| crystal | functional | remark | reaction energy relative to isolated adsorbed species, without coadsorbate interactions [eV] |
|---|---|---|---|
| CI* → C* + I* on Ru(0001) | optB88-vdW//rev-vdW-DF2 | not checked against measurements | -1.81 |